Computed values

Q: What does HSE06 (relaxed in HSE06) give for chlorine incorporated in place of oxygen in an amorphous In-Ga-O network (In-to-Ga ratio of 3 to 1) (site: O, original bonds: O–Ga 1.81 Å, O–Ga 1.99 Å, O–In 2.10 Å) (remark: a learned potential made the glass; not checked against measurements; one site in one model; the ion has left its site, so it's more like an interstitial near a neutral vacancy)?
A: The transition level below conduction band (+1/-1) is -0.45 eV.

Task: estimate the HSE06 (relaxed in HSE06) result for H_i in amorphous InGaZnO4 generated with a cooling rate of 3 K/ps (independent structural model 5 with 168 atoms) (remark: a learned potential made the glass; not checked against measurements; the RPA puts such levels lower in energy).
Answer: transition level below conduction band (+1/-1, between each charge's most stable site, counting only the hydride at -1) -0.71 eV and transition level below conduction band (+1/-1, between each charge's most stable site) -0.61 eV

Q: What does HISS give for a-In-Ga-Zn-O (In:Ga:Zn = 2:1:1) containing an H_i defect (independent structural model 3 with 171 atoms) (remark: a learned potential made the glass; not checked against measurements)?
A: The transition level below conduction band (+1/-1, between each charge's most stable site, counting only the hydride at -1) is -0.75 eV and the transition level below conduction band (+1/-1, between each charge's most stable site) is -0.58 eV.

Task: estimate the HSE06 (relaxed in HSE06) result for the O2 interstitial in amorphous In2O3 (at a void-edge site hosting molecular O2 (S = 1) at q = 0, one O coordinated to In at 2.62 Å and the other to no metal) (remark: a learned potential made the glass; not checked against measurements, and a related check on crystals missed; one site in one model).
Answer: transition level below conduction band (0/-2) 0.31 eV, transition level below conduction band (0/-1) 0.08 eV and transition level below conduction band (-1/-2) 0.54 eV

Task: estimate the HSE06 result for N occupying the oxygen site in amorphous 10:1:1 In-Ga-Zn oxide (O site, first-shell In at 2.15, 2.15, 2.21 and 2.21 Å in the undefected cell) (remark: a learned potential made the glass; not checked against measurements, and a related check on crystals missed; a single hole may be bound too weakly; one site in one model).
Answer: transition level below conduction band (+1/0) 0.94 eV, transition level below conduction band (0/-1) 1.05 eV, transition level above valence band (+1/0) 1.14 eV and transition level above valence band (0/-1) 1.03 eV

Task: estimate the HISS result for nitrogen incorporated in place of oxygen in an amorphous In-Zn-O network (In-to-Zn ratio of 1 to 2) (4-fold O site, pre-defect distances 1.95/2.03 Å to Zn and 2.12/2.51 Å to In) (remark: a learned potential made the glass; not checked against measurements, and a related check on crystals missed; one site in one model; includes a lasting rearrangement of the glass).
Answer: transition level below conduction band (+1/-1) 0.93 eV and transition level above valence band (+1/-1) 2.19 eV

Task: estimate the r2SCAN result for N occupying the oxygen site in amorphous 1:2:1 In-Ga-Zn oxide (O site originally coordinated by Zn (1.99 Å), two In (2.16 and 2.23 Å) and Ga (2.18 Å)) (remark: a learned potential made the glass; not checked against measurements, and a related check on crystals missed; a single hole may be bound too weakly; one site in one model).
Answer: transition level below conduction band (0/-1) 0.26 eV and transition level above valence band (0/-1) 1.31 eV

Task: estimate the DD-PBE0 result for N on O's site in amorphous In-Ga-Zn oxide (In:Ga:Zn = 2:3:1) (at an O site originally bonded to Ga at 1.86 Å, In at 2.05 Å, Ga at 2.23 Å) (remark: a learned potential made the glass; not checked against measurements, and a related check on crystals missed; a single hole may be bound too weakly; one site in one model; may include the glass's own relaxation).
Answer: transition level below conduction band (+1/0) 1.06 eV, transition level below conduction band (0/-1) 1.55 eV, transition level above valence band (+1/0) 2.70 eV and transition level above valence band (0/-1) 2.20 eV

Task: estimate the r2SCAN result for F occupying the oxygen site in amorphous 5:1:6 In-Ga-Zn oxide (O site with Zn–O bonds of 1.99 and 2.12 Å and In–O bonds of 2.05 and 2.31 Å before substitution) (remark: a learned potential made the glass; not checked against measurements; one site in one model; in a larger cell the conduction band may take its electrons; includes a lasting rearrangement of the glass).
Answer: transition level below conduction band (+1/-1) -1.38 eV

Task: estimate the DD-PBE0 result for a-In-Ga-Zn-O (In:Ga:Zn = 3:1:2) containing an O_i defect (peroxide dumbbell when relaxed at charge 0, O–Ga 1.92 Å and O–Zn 1.98 Å at one end, O–Ga 2.02/2.09 Å at the other) (remark: a learned potential made the glass; not checked against measurements, and a related check on crystals missed; a single hole may be bound too weakly; one site in one model).
Answer: transition level below conduction band (0/-1) 0.07 eV, transition level below conduction band (-1/-2) 1.75 eV, transition level above valence band (0/-1) 2.86 eV and transition level above valence band (-1/-2) 1.19 eV

Task: estimate the r2SCAN result for oxygen vacancy in amorphous In–Ga–Zn–O (In:Ga:Zn = 1:1:2) (independent structural model 8 with 162 atoms) (remark: a learned potential made the glass; not checked against measurements; the RPA puts such levels lower in energy).
Answer: transition level below conduction band (+2/0, between each charge's most stable site) -0.25 eV

Q: What does HISS give for an interstitially incorporated O2 molecule in amorphous gallium-zinc oxide (Ga:Zn molar ratio of 1:5) (site: beside a void, species at charge 0: triplet O2, metal bonds: Zn at 2.40 Å for one O, none for the other O) (remark: a learned potential made the glass; not checked against measurements, and a related check on crystals missed; one site in one model)?
A: The transition level below conduction band (0/-2) is 1.39 eV, the transition level below conduction band (0/-1) is 1.60 eV and the transition level below conduction band (-1/-2) is 1.18 eV.

Task: estimate the HSE06 result for interstitial H in amorphous In-Ga-Zn oxide (In:Ga:Zn = 1:1:4) (156-atom sample no. 3) (remark: a learned potential made the glass; not checked against measurements; the RPA puts such levels lower in energy).
Answer: transition level below conduction band (+1/-1, between each charge's most stable site, counting only the hydride at -1) -0.80 eV and transition level below conduction band (+1/-1, between each charge's most stable site) -0.69 eV

Q: What does HISS give for a-In-Ga-Zn-O (In:Ga:Zn = 1:3:2) containing an H_i defect (averaged over sites) (remark: a learned potential made the glass; not checked against measurements)?
A: The transition level below conduction band (+1/-1, counting only the hydride at -1) is -0.25 eV.

Q: What does HSE06 (relaxed in HSE06) give for nitrogen incorporated in place of oxygen in an amorphous Ga-Zn-O network (Ga-to-Zn ratio of 1 to 2) (O site, first-shell Zn at 1.95, 1.97, 2.00 and 2.02 Å in the undefected cell) (remark: a learned potential made the glass; not checked against measurements, and a related check on crystals missed; the RPA puts such levels lower in energy; one site in one model)?
A: The transition level below conduction band (+1/-1) is 1.03 eV.

Task: estimate the HSE06 result for F occupying the oxygen site in amorphous 5:1:3 In-Ga-Zn oxide (substitution at O sites coordinated to 3 In and 1 Zn, mean of 3 sites) (remark: a learned potential made the glass; not checked against measurements; some sites trap no further electrons; some of its traps are shallow in r2SCAN, and may ionise in a larger cell).
Answer: transition level below conduction band (+1/-1) -0.92 eV

Task: estimate the DD-PBE0 result for chlorine incorporated in place of oxygen in an amorphous Ga-Zn-O network (Ga-to-Zn ratio of 2 to 1) (site: O, original bonds: O–Ga 1.82 Å, O–Ga 1.84 Å, O–Zn 1.95 Å) (remark: a learned potential made the glass; not checked against measurements; one site in one model; includes a lasting rearrangement of the glass).
Answer: transition level below conduction band (+1/-1) 0.11 eV

Task: estimate the HSE06 (relaxed in HSE06) result for oxygen interstitial (O_i) in amorphous Ga2O3 (site that at defect charge 0 hosts a peroxo group, with two O–Ga bonds of 1.88 and 2.15 Å from one O and two of 1.98 and 2.08 Å from the other) (remark: a learned potential made the glass; not checked against measurements, and a related check on crystals missed; one site in one model).
Answer: transition level below conduction band (0/-1) 1.54 eV, transition level below conduction band (-1/-2) 2.02 eV, transition level above valence band (0/-2) 1.72 eV, transition level above valence band (0/-1) 1.97 eV and transition level above valence band (-1/-2) 1.48 eV

Q: What does HSE06 give for interstitial O in amorphous Ga-Zn oxide (Ga:Zn = 5:1) (at a site where it rests at charge 0 as a peroxide ion, with O bonded to Ga at 1.93 Å, Ga at 1.95 Å, and O bonded to Ga at 2.02 Å, Ga at 2.04 Å) (remark: a learned potential made the glass; not checked against measurements, and a related check on crystals missed; the RPA puts such levels lower in energy; one site in one model; includes a lasting rearrangement of the glass)?
A: The transition level below conduction band (0/-2) is 1.76 eV.

Task: estimate the r2SCAN+rVV10 result for S_ad on free-standing ML h-BN (remark: the conduction band edge is a weakly bound state; such values missed their lab check).
Answer: transition level below conduction band (0/-1) 2.15 eV

Task: estimate the HSE06 (relaxed in HSE06) result for an interstitially incorporated O2 molecule in amorphous indium-gallium oxide (In:Ga molar ratio of 1:2) (site beside a cavity, triplet O2 when q = 0, no metal–O bond at either end) (remark: a learned potential made the glass; not checked against measurements, and a related check on crystals missed; one site in one model; includes a lasting rearrangement of the glass).
Answer: transition level below conduction band (0/-2) 0.64 eV, transition level below conduction band (0/-1) 0.63 eV and transition level below conduction band (-1/-2) 0.65 eV

Q: What does HSE06 (relaxed in HSE06) give for a-In-Ga-Zn-O (In:Ga:Zn = 4:1:1) containing an O_i defect (site whose q = 0 relaxed structure is a peroxide, In–O distances 2.21 and 2.24 Å to one O and 2.16, 2.19 and 2.36 Å to its partner) (remark: a learned potential made the glass; not checked against measurements, and a related check on crystals missed; one site in one model; includes a lasting rearrangement of the glass)?
A: The transition level below conduction band (0/-1) is 0.27 eV, the transition level below conduction band (-1/-2) is 1.09 eV, the transition level above valence band (0/-1) is 1.99 eV and the transition level above valence band (-1/-2) is 1.17 eV.